Computed values

With DFT (r2SCAN), we obtain for Si diffusion along the [1-100] symmetric tilt boundary with a (11-22) boundary plane in hcp Ru (remark: this method missed its lab check) an energy barrier for migration along [1-100] of the pair formed by Si on a Ru site and a Ru vacancy of 1.75 eV, an energy barrier for migration along [11-2-3] of the pair formed by Si on a Ru site and a Ru vacancy of 1.54 eV, a diffusion barrier of the Si interstitial or interstitialcy along [1-100] of 3.13 eV and a diffusion barrier of the Si interstitial or interstitialcy along [11-2-3] of 2.80 eV.